Formula, Space group, System, experiment, Theory, Remark, Result
DyMn2Ge2, I4/mmm, "(100) surface, 7.8 Å film", -, PBEsol, -, mean nearest-neighbor separation 2.492 Å; extent of the slab's atomic coordinates along the surface normal 6.133 Å; minimum distance between any two atoms 2.342 Å
tetragonal Au3 Pd12 Sb1, "P4/mmm, no. 123", "neutral missing Au atom (site 1 of 2), 32-atom supercell, elemental reference states", -, r2SCAN+D3(BJ)-ATM, -, defect formation enthalpy ΔHf 1.80 eV
monoclinic As5 La6 P1(010) surface, "C2/m, no. 12", 19.4 Å thick film, -, GAM, -, electronic density of states near the Fermi level (within about 0.2 eV) 0.225 states/eV per atom
tetragonal Ag1 In1 Mg14, "P4/mmm, no. 123", "neutral missing Mg atom (site 2 of 5), 32-atom supercell, elemental reference states", -, rVV10, doubtful: it includes the strain energy of another functional's geometry, defect formation enthalpy ΔHf 0.92 eV
rhombohedral Au1 Mg4 Pd1 Pt2, "R-3m, no. 166", -, -, rev-vdW-DF2, -, electronic density of states near the Fermi level (within about 0.4 eV) 0.332 states/eV per atom
tetragonal Pd2 Zn5(100) surface, "P4/mbm, no. 127", 8.7 Å thick film, -, HSE06, -, electronic density of states near the Fermi level (within about 0.2 eV) 0.324 states/eV per atom
L10 VIr(101) surface, -, 13.1 Å thick film, -, PBEsol, -, work function φ 4.60 eV
zircon GdVO4, -, "substitutional C impurity at the O site, on 1 of 24 sublattice sites", -, RS-DDH, -, computed largest eigenvalue gap in the neighborhood of the Fermi level 3.189 eV; computed energy gap between occupied and unoccupied states 3.189 eV; total spin magnetic moment of the cell 44 Bohr magnetons; largest local magnetic moment (spin contribution) 6.965 Bohr magnetons
trigonal Ni31 Si12, "P321, no. 150", "neutral missing Si atom (site 5 of 5), supercell of 43 atoms, under silicon-rich conditions", -, PET-OMat-S (machine-learned potential), -, defect formation enthalpy ΔHf 2.42 eV
alpha-ZrI2, "P21/m, no. 11", "isolated sheet, 2-layer-thick film", "bulk ZrI2 (α (β-MoTe2 type), P21/m): band gap = 0.1 eV (approximate, electrical)", LDA, -, computed lowest direct band-gap energy E_dir 0.404 eV
Hf3TiMo2C4N2, C2, -, -, r2SCAN+SOC, -, computed energy band gap 0.00 eV
tetragonal Ni3 W1 Zn2(101) surface, "P4/mmm, no. 123", 12.9 Å thick film, -, PBEsol, -, electronic density of states near the Fermi level (within about 0.2 eV) 0.579 states/eV per atom
chalcopyrite AgInS2, I-42d, "Cr substituting for In, 1 in 10", -, HLE17, -, total spin magnetic moment of the cell 3.002 Bohr magnetons; largest local magnetic moment (spin contribution) 3.461 Bohr magnetons
α-Mg2C3, -, -, -, HISS, -, computed largest eigenvalue gap in the neighborhood of the Fermi level 2.796 eV; computed energy gap between occupied and unoccupied states 2.796 eV
SrCaCo4GaB3, C2, -, -, r²SCAN, -, avg. distance from Ga to its 4 NNs 2.263 Å; avg. distance from B to its 4 NNs 2.004 Å
Rh4Ni5, I4/mmm, "(100) surface, 15.5 Å film", -, r²SCAN, -, mean nearest-neighbor separation 2.511 Å; extent of the slab's atomic coordinates along the surface normal 14.21 Å; minimum distance between any two atoms 2.365 Å